PET-OMat-S (machine-learned potential) run on Ti3MnPd4 in P4/mmm (remark: without LO-TO splitting) finished: ω_max(Γ) = 299 cm^-1
Stillinger-Weber (force field) run on ordered Cd0.8Hg0.2Se0.4Te0.6 in R3m, no. 160 (remark: without LO-TO splitting) finished: ω_max(Γ) = 239 cm^-1
GAM run on Sr5PbSe6 in P-31m, no. 162 (remark: without LO-TO splitting) finished: ω_max(Γ) = 163 cm^-1
PET-OMat-S (machine-learned potential) run on Pt3Co5Pd2 in P3m1 (remark: without LO-TO splitting) finished: ω_max(Γ) = 280 cm^-1
GGA-PBEsol run on CaMgPd2Si2 in P-3m1, no. 164 (remark: without LO-TO splitting) finished: ω_max(Γ) = 327 cm^-1
r²SCAN run on ordered SnS0.25Te0.75 in R3m, no. 160 (remark: without LO-TO splitting) finished: ω_max(Γ) = 207 cm^-1
GGA-PBEsol run on BaPd2Cd in Pmmn (remark: without LO-TO splitting) finished: ω_max(Γ) = 205 cm^-1
DFT-LDA run on Sn4TeS7 in P3m1 (remark: without LO-TO splitting) finished: ω_max(Γ) = 321 cm^-1
SevenNet-l3i5 (machine-learned potential) run on Ca3NiN2O in P4/mmm, no. 123 (remark: not the ground state; without LO-TO splitting) finished: ω_max(Γ) = 691 cm^-1
HSE run on TaWIrCo5 in Amm2, no. 38 (remark: without LO-TO splitting) finished: ω_max(Γ) = 308 cm^-1
SevenNet-0 (machine-learned potential) run on Na5BiO5 in C2/m, no. 12 (remark: without LO-TO splitting) finished: ω_max(Γ) = 518 cm^-1
HSE run on Al3PtAu2 in P4/mmm, no. 123 (remark: without LO-TO splitting) finished: ω_max(Γ) = 322 cm^-1
BLYP run on Ge3SeTe2 in P3m1, no. 156 (remark: doubtful: it relaxed to a cell whose proportions differ from the given one's by over 8%; without LO-TO splitting) finished: ω_max(Γ) = 194 cm^-1
PET-OMat-S+D3(BJ) (machine-learned potential) run on Rb4AgI5 in Immm, no. 71 (remark: without LO-TO splitting) finished: ω_max(Γ) = 104 cm^-1
GGA-PBEsol run on Cd2Hg2SSe3 in P3m1 (remark: without LO-TO splitting) finished: ω_max(Γ) = 254 cm^-1
PET-OMat-S (machine-learned potential) run on CrIr7 in Fm-3m, no. 225 (remark: without LO-TO splitting) finished: ω_max(Γ) = 200 cm^-1
GGA-PBEsol run on ordered TaGa0.75Al0.25 in Pmm2, no. 25 (remark: without LO-TO splitting) finished: ω_max(Γ) = 431 cm^-1
MACE-MPA-0 (machine-learned potential) run on Y4AuCd in P4/mmm, no. 123 (remark: without LO-TO splitting) finished: ω_max(Γ) = 112 cm^-1
PET-MAD-S 1.6 (machine-learned potential) run on Al7N5P2 in I-4m2, no. 119 (remark: without LO-TO splitting) finished: ω_max(Γ) = 747 cm^-1
PBEsol+D3(BJ) run on KAlSe2 in I4/mcm, no. 140 (remark: without LO-TO splitting) finished: ω_max(Γ) = 412 cm^-1
HSE06+D3 run on PbH3Br in Cmc2_1, no. 36 (remark: without LO-TO splitting) finished: ω_max(Γ) = 1927 cm^-1
PET-MAD-S 1.6 (machine-learned potential) run on LiZn2AlSe4 in I-4, no. 82 (remark: without LO-TO splitting) finished: ω_max(Γ) = 385 cm^-1
MACE-MPA-0 (machine-learned potential) run on TiHfCr in Imma (remark: without LO-TO splitting) finished: ω_max(Γ) = 242 cm^-1
MACE-MPA-0+D3(BJ) (machine-learned potential) run on BaAl2SnO6 in R-3, no. 148 (remark: without LO-TO splitting) finished: ω_max(Γ) = 602 cm^-1
PET-OMat-S (machine-learned potential) run on PdCuO2 in R-3m, no. 166 (remark: without LO-TO splitting) finished: ω_max(Γ) = 578 cm^-1
GGA-PBEsol run on TiTa3Nb2Ru6 in P4mm, no. 99 (remark: without LO-TO splitting) finished: ω_max(Γ) = 284 cm^-1
PET-MAD-S 1.6 (machine-learned potential) run on Fr3RbBrCl3 in Amm2, no. 38 (remark: without LO-TO splitting) finished: ω_max(Γ) = 100 cm^-1
GGA-PBEsol run on Ca2Pd3Ga in R-3m, no. 166 (remark: without LO-TO splitting) finished: ω_max(Γ) = 247 cm^-1
PET-OMat-S (machine-learned potential) run on Zr2PtNiSi2 in R3m, no. 160 (remark: without LO-TO splitting) finished: ω_max(Γ) = 308 cm^-1
GGA-PBEsol run on CaLu2O4 in Fd-3m, no. 227 (remark: without LO-TO splitting) finished: ω_max(Γ) = 578 cm^-1
PET-OMat-S (machine-learned potential) run on V2CrMn3 in R-3m, no. 166 (remark: without LO-TO splitting) finished: ω_max(Γ) = 406 cm^-1
r²SCAN run on Sc2Ni9Ga in P4/mmm, no. 123 (remark: doubtful; without LO-TO splitting) finished: ω_max(Γ) = 291 cm^-1